r2SCAN+rVV10 run on Tl3W2Br9 (P-3m1) finished: cell volume per atom = 29.9 Å^3/atom
r2SCAN+U run on Y3Al3Cr2O12 (Ia-3d) finished: formation energy from the elements = -3.41 eV per atom
DFT-r2SCAN run on Sr3Ge4O5Se6 (Cm) finished: calculated density = 4.14 g cm⁻³, decomposition energy ΔEd (compound minus competing phases) = 43 meV/atom, cohesion energy = 4.42 eV per atom
DFT-r2SCAN run on KAlSi (P-3m1) finished: calculated density = 1.65 g cm⁻³, decomposition energy ΔEd (compound minus competing phases) = 108 meV/atom, cohesion energy = 3.08 eV per atom, DOS(EF) = 0.31 per eV per atom
r2SCAN+U run on MnFeO4 (Cmmm) finished: magnetic moment per atom = 0.00 μB per atom
HSEsol run on Rb2GeSe3 (C2/m) finished: magnetic moment per atom = 0.00 μB per atom
DFT-HSE06 run on LiBeAs (R3m) finished: theoretical smallest direct band-gap energy Eg,dir = 2.66 eV
r2SCAN+U run on Cr4F11 (C2/c) finished: maximum local moment m_max = 2.83 μB, saturation magnetic polarisation Js = 0.00 T, ferromagnetic stabilization energy relative to the lowest competing magnetic order = -75 meV per magnetic atom
DFT-r2SCAN run on NH4FeO2 (I-42d) finished: theoretical electronic band gap = 2.76 eV
DFT-r2SCAN run on RbCr5Te8 (C2/m) finished: cell volume per atom = 27.9 Å^3/atom
DFT-PBE run on LiMnCoSi (F-43m) finished: calculated density = 5.54 g cm⁻³, decomposition energy ΔEd (compound minus competing phases) = 76 meV/atom, cohesion energy = 4.06 eV per atom, DOS(EF) = 0.41 per eV per atom
DFT-PBE run on GaSCl (Pmn2_1) finished: cell volume per atom = 28.2 Å^3/atom
DFT-r2SCAN run on Pd6GeSi2 (P-62m) finished: magnetic moment per atom = 0.00 μB per atom
DFT-PBE run on LaCo2Ge2 (I4/mmm) finished: formation energy from the elements = -0.58 eV per atom
DFT-r2SCAN run on LaPuOF5 (P-6m2) finished: calculated density = 8.05 g cm⁻³, cohesion energy = 5.86 eV per atom
DFT-PBE run on Re3Se4Cl (P-1) finished: cell volume per atom = 25.1 Å^3/atom
DFT-PBE run on cerium hexaboride (Pm-3m) finished: G = 119 GPa, modulus of elasticity in tension = 289 GPa
HISS run on Ba3Ho4O9 (R3) (remark: 4f levels left out) finished: theoretical HISS band gap = 5.78 eV, theoretical HISS minimum direct gap minus fundamental gap = 0.00 eV
DFT-r2SCAN run on Al2GeAs2Te (R3m) finished: cell volume per atom = 24.5 Å^3/atom
DFT-PBE run on sodium orthothioborate (C2/c) finished: calculated density = 1.95 g cm⁻³, cohesion energy = 3.63 eV per atom
a learned potential, on a structure that the potential relaxed and DFT didn't run on Li4SiO5 (P2_1/m) finished: MLIP-relaxed volume (no DFT relaxation) = 9.24 Å^3/atom, MLIP formation energy (MLIP-relaxed structure, no DFT relaxation) = -2.322 eV per atom, ML-potential decomposition energy (negative if stable, structure relaxed by the potential and not by DFT) = 97 meV/atom
r2SCAN+rVV10 run on NiMn2S3 (P6_3/mcm) finished: magnetic moment per atom = 0.00 μB per atom
DFT-HSE06 run on LaMg2H7 (P41212) finished: theoretical smallest direct band-gap energy Eg,dir = 3.94 eV
PBE+U run on Pb2FeO3Cl (P2/m) finished: cell volume per atom = 19.0 Å^3/atom